DFT results

TS3 (Si–N hydrolysis assisted by H3PO4, Si nitride model cluster Si(NH2)3-NHSi(OH)3, aqueous phase), 3 further explicit waters, etchant at 1 mol/L, associative path; at this point: 2 H transfers; B3LYP-D4/C-PCM; Si(central)–N(leaving) bond length 1.710 Å; magnitude of the imaginary vibrational frequency 1238 cm⁻¹
third transition state in the aqueous cleavage of the Si-N bond of Si(OSiH3)2(OH)-NHSiH3 (a cluster model of silicon oxynitride) by water (helped by H3PO4), 3 further explicit waters, etchant at 1 mol/L, associative path; at this point: Si-N breaks; B3LYP-D4/C-PCM; Si(central)–N(leaving) bond length 2.472 Å; magnitude of the imaginary vibrational frequency 141 cm⁻¹
third intermediate in the aqueous cleavage of the Si-N bond of Si(NHSiH3)(OH)2-NHSiH3 (a cluster model of silicon nitride) by water (helped by H3PO4), 3 further explicit waters, etchant at 1 mol/L, associative path; at this point: adduct; B3LYP-D4/C-PCM; Si(central)–N(leaving) bond length 1.999 Å
the reactant complex of the gas-phase reaction Si(CH3)3(N(CH3)2) + Si(OH)(OSiH3)3 → Si(OH)(CH3)3 + Si(OSiH3)3(N(CH3)2), singlet; second reactant: a molecular model of a lone silanol; surface modeled: silica; ωB97X-D3(BJ); Si–N distance (bond broken in the reaction) 1.76 Å; Mayer bond order of the reaction's scissile Si–N bond 0.93; Si–O distance (bond broken in the reaction) 1.61 Å; Mayer bond order of the reaction's scissile Si–O bond 1.35; Si–O separation for the bond created by the reaction 3.60 Å; silicon-oxygen bond order from Mayer analysis for the bond that the reaction forms 0.02
fifth transition state in the aqueous cleavage of the Si-N bond of Si(NH2)2F-NHSiH3 (a cluster model of silicon nitride) by H2F3⁻, 3 further explicit waters, etchant at 1 mol/L, associative path; at this point: 2 H transfers; B3LYP-D4/C-PCM; Si(central)–N(leaving) bond length 1.873 Å; magnitude of the imaginary vibrational frequency 796 cm⁻¹
fourth transition state in the aqueous cleavage of the Si-N bond of Si(NH2)2F-N(SiH3)2 (a cluster model of silicon nitride) by acid hydrolysis with H3O⁺, 3 further explicit waters, etchant at 1 mol/L, associative path; at this point: Si-O forms; B3LYP-D4/C-PCM; Si(central)–N(leaving) bond length 1.744 Å; magnitude of the imaginary vibrational frequency 43 cm⁻¹; Si-O distance (forming bond) 2.777 Å; angle between the incoming and leaving groups at the reaction center 174 degrees
the first transition state in the aqueous cleavage of the Si-N bond of Si(NH2)F2-N(SiH3)2 (a cluster model of silicon nitride) by water (helped by H3PO4), 3 further explicit waters, etchant at 1 mol/L, associative path; at this point: Si-O forms; B3LYP-D4/C-PCM; Si(central)–N(leaving) bond length 1.707 Å; magnitude of the imaginary vibrational frequency 67 cm⁻¹; Si-O distance (forming bond) 2.481 Å; angle between the incoming and leaving groups at the reaction center 81 degrees
the third transition state in the aqueous cleavage of the Si-N bond of Si(NH2)2F-NHSiH3 (a cluster model of silicon nitride) by H3PO4, 6 further explicit waters, etchant at 1 mol/L, associative path; at this point: Si-O forms; B3LYP-D4/C-PCM; Si(central)–N(leaving) bond length 1.706 Å; magnitude of the imaginary vibrational frequency 66 cm⁻¹; Si-O distance (forming bond) 3.003 Å; angle between the incoming and leaving groups at the reaction center 166 degrees
first transition state in the aqueous cleavage of the Si-N bond of Si(NH2)3-NHSi(CH3)3 (a cluster model of SiCN) by acid hydrolysis with H3O⁺, 3 further explicit waters, etchant at 1 mol/L, associative path; at this point: Si-O forms; B3LYP-D4/C-PCM; Si(central)–N(leaving) bond length 1.707 Å; magnitude of the imaginary vibrational frequency 74 cm⁻¹; Si-O distance (forming bond) 2.251 Å; angle between the incoming and leaving groups at the reaction center 89 degrees
fifth transition state in the aqueous cleavage of the Si-N bond of Si(NH2)2F-NHSiH3 (a cluster model of silicon nitride) by acetic acid, 3 further explicit waters, etchant at 1 mol/L, associative path; at this point: H transfer; B3LYP-D4/C-PCM; Si(central)–N(leaving) bond length 1.894 Å; magnitude of the imaginary vibrational frequency 492 cm⁻¹
first transition state (TS1) for breaking the Si-N bond of the Si3N4 model cluster Si(NHSiH3)3-NH2 with H2F3⁻(aq), 3 further explicit waters, etchant at 1 mol/L, associative path; at this point: Si-F forms; B3LYP-D4/C-PCM; Si(central)–N(leaving) bond length 1.845 Å; magnitude of the imaginary vibrational frequency 81 cm⁻¹; Si-F distance (forming bond) 2.392 Å; angle between the incoming and leaving groups at the reaction center 78 degrees
intermediate in the aqueous cleavage of the Si-N bond of Si(NHSiH3)2F-NHSiH3 (a cluster model of silicon nitride) by H3PO4 with H3O⁺, 3 further explicit waters, etchant at 1 mol/L, its parts already together, associative path; at this point: adduct; B3LYP-D4/C-PCM; Si(central)–N(leaving) bond length 1.875 Å; Si–O distance to the incoming group 1.834 Å; new bond–leaving group bond angle 88 degrees
the intermediate in the aqueous cleavage of the Si-N bond of Si(OH)3-NH2 (a cluster model of silicon nitride) by water, 1 further explicit water, in pure water, associative path; at this point: adduct; B3LYP-D4/C-PCM; Si(central)–N(leaving) bond length 1.980 Å
the fourth intermediate in the aqueous cleavage of the Si-N bond of Si(NH2)F2-N(SiH3)2 (a cluster model of silicon nitride) by OH⁻, 3 further explicit waters, etchant at 1 mol/L, associative path; at this point: adduct; B3LYP-D4/C-PCM; Si(central)–N(leaving) bond length 2.048 Å
2nd Si-N scission intermediate (Si nitride model cluster: Si(NH2)F2-NHSiH3, etchant: HF, solvent: water), 3 further explicit waters, etchant at 1 mol/L, associative path; at this point: adduct; B3LYP-D4/C-PCM; Si(central)–N(leaving) bond length 1.768 Å; Si–O distance to the incoming group 1.905 Å; new bond–leaving group bond angle 92 degrees
first transition state in the aqueous cleavage of the Si-N bond of Si(OH)2-NH in the ring Si(OH)2NH(SiH2NH)3 (a cluster model of silicon nitride) by H3PO4, 3 further explicit waters, etchant at 1 mol/L, associative path; at this point: Si-O forms; B3LYP-D4/C-PCM; Si(central)–N(leaving) bond length 1.876 Å; magnitude of the imaginary vibrational frequency 85 cm⁻¹; Si-O distance (forming bond) 2.468 Å; angle between the incoming and leaving groups at the reaction center 174 degrees
third transition state in the aqueous cleavage of the Si-N bond of Si(NH2)2F-NHSiH3 (a cluster model of silicon nitride) by F⁻, 3 further explicit waters, etchant at 1 mol/L, associative path; at this point: Si-F forms; B3LYP-D4/C-PCM; Si(central)–N(leaving) bond length 1.764 Å; magnitude of the imaginary vibrational frequency 157 cm⁻¹; Si-F distance (forming bond) 2.309 Å; angle between the incoming and leaving groups at the reaction center 169 degrees
second transition state in the aqueous cleavage of the Si-N bond of Si(NHSiH3)(OSiH3)(OH)-NHSiH3 (a cluster model of silicon oxynitride) by acid hydrolysis with H3O⁺, 3 further explicit waters, etchant at 1 mol/L, associative path; at this point: H transfer; B3LYP-D4/C-PCM; Si(central)–N(leaving) bond length 2.003 Å; magnitude of the imaginary vibrational frequency 526 cm⁻¹
fourth intermediate in the aqueous cleavage of the Si-N bond of Si(NH2)F2-NHSiH3 (a cluster model of silicon nitride) by water, 3 further explicit waters, in pure water, associative path; at this point: adduct; B3LYP-D4/C-PCM; Si(central)–N(leaving) bond length 1.769 Å
transition state (TS) of HN(CH3)2(g) + cyclo[CH2SiH2CH2SiH2](g) → CH3N(CH3)SiH2CH2SiH2CH3(g), singlet path; second reactant: a molecular model of a carbosilane ring of two Si; surface modeled: a low-k organosilicate; ωB97X-D3(BJ); Si-N distance (forming bond) 1.89 Å; Mayer's bond order for the nascent silicon-nitrogen bond 0.69
fourth transition state in the aqueous cleavage of the Si-N bond of Si(NH2)3-NHSiF3 (a cluster model of silicon nitride) by water (helped by H3PO4), 3 further explicit waters, etchant at 1 mol/L, associative path; at this point: H transfer; B3LYP-D4/C-PCM; Si(central)–N(leaving) bond length 1.943 Å; magnitude of the imaginary vibrational frequency 770 cm⁻¹
third transition state of OH⁻ attack on the silicon nitride model cluster Si(NH2)2F-NHSiH3 in aqueous solution (Si–N cleavage pathway), 3 further explicit waters, etchant at 1 mol/L, associative path; at this point: Si-N breaks and H transfer; B3LYP-D4/C-PCM; Si(central)–N(leaving) bond length 2.368 Å; magnitude of the imaginary vibrational frequency 143 cm⁻¹
the second intermediate in the aqueous cleavage of the Si-N bond of SiH-NH at a corner of the cage Si4(NH)6, whose other corners bear H (a cluster model of silicon nitride) by F⁻, 3 further explicit waters, etchant at 1 mol/L, associative path; at this point: adduct; B3LYP-D4/C-PCM; Si(central)–N(leaving) bond length 2.152 Å; Si–F distance to the incoming group 1.717 Å; new bond–leaving group bond angle 171 degrees
product complex of the gas-phase reaction Si(CH3)2(N(CH3)2)2 + SiH(OSiH3)3 → SiH(CH3)2(N(CH3)2) + Si(OSiH3)3(N(CH3)2), singlet; second reactant: a molecular model of a hydride; surface modeled: silica; ωB97X-D3(BJ); Si–N separation for the bond created by the reaction 1.70 Å; silicon-nitrogen bond order from Mayer analysis for the bond that the reaction forms 1.23
TS3 (Si–N hydrolysis assisted by NH3, Si nitride model cluster Si(NH2)3-N(SiH3)2, aqueous phase), 3 further explicit waters, etchant at 1 mol/L, associative path; at this point: 2 H transfers; B3LYP-D4/C-PCM; Si(central)–N(leaving) bond length 1.863 Å; magnitude of the imaginary vibrational frequency 809 cm⁻¹
the second transition state in the aqueous cleavage of the Si-N bond of Si(NHSiH3)2(OH)-NHSiH3 (a cluster model of silicon nitride) by H2F3⁻, 3 further explicit waters, etchant at 1 mol/L, associative path; at this point: Si-N breaks; B3LYP-D4/C-PCM; Si(central)–N(leaving) bond length 2.436 Å; magnitude of the imaginary vibrational frequency 134 cm⁻¹
the first transition state in the aqueous cleavage of the Si-N bond of Si(NH2)3-NH2 (a cluster model of silicon nitride) by water (helped by NH3), 3 further explicit waters, etchant at 1 mol/L, associative path; at this point: Si-O forms and H transfer; B3LYP-D4/C-PCM; Si(central)–N(leaving) bond length 1.828 Å; magnitude of the imaginary vibrational frequency 834 cm⁻¹; Si-O distance (forming bond) 1.985 Å; angle between the incoming and leaving groups at the reaction center 176 degrees
the third transition state in the aqueous cleavage of the Si-N bond of SiF3-NHSiH3 (a cluster model of silicon nitride) by H3PO4, 3 further explicit waters, etchant at 1 mol/L, associative path; at this point: Si-O forms; B3LYP-D4/C-PCM; Si(central)–N(leaving) bond length 1.912 Å; magnitude of the imaginary vibrational frequency 73 cm⁻¹; Si-O distance (forming bond) 3.051 Å; angle between the incoming and leaving groups at the reaction center 70 degrees
fifth transition state in the aqueous cleavage of the Si-N bond of Si(OSiH3)(NH2)2-NHSiH3 (a cluster model of silicon oxynitride) by H3PO4, 3 further explicit waters, etchant at 1 mol/L, associative path; at this point: Si-N breaks; B3LYP-D4/C-PCM; Si(central)–N(leaving) bond length 3.105 Å; magnitude of the imaginary vibrational frequency 59 cm⁻¹
first transition state in the aqueous cleavage of the Si-N bond of Si(NH2)2F-NHSiH3 (a cluster model of silicon nitride) by acid hydrolysis with H3O⁺, 6 further explicit waters, etchant at 1 mol/L, associative path; at this point: Si-O forms; B3LYP-D4/C-PCM; Si(central)–N(leaving) bond length 1.690 Å; magnitude of the imaginary vibrational frequency 93 cm⁻¹; Si-O distance (forming bond) 2.466 Å; angle between the incoming and leaving groups at the reaction center 81 degrees
intermediate in the aqueous cleavage of the Si-N bond of Si(OH)3-NH2 (a cluster model of silicon nitride) by water (helped by H2PO4⁻), 3 further explicit waters, etchant at 1 mol/L, associative path; at this point: adduct; B3LYP-D4/C-PCM; Si(central)–N(leaving) bond length 1.981 Å
the gas-phase ligand exchange SiHCl3 + SiH3N(CH3)2 → SiCl3N(CH3)2 + SiH4; ωB97X-D3(BJ); d(Si–N) of the new bond in the first product 1.68 Å; Mayer bond order (MBO) of the newly formed Si–N bond in the first product 1.27; Hirshfeld charge q(Si) in the first product 0.38 e; newly formed Si–H bond distance in product 2 1.48 Å; Mayer bond order (MBO) of the newly formed Si–H bond in the second product 0.96; Hirshfeld charge on Si in the second product 0.29 e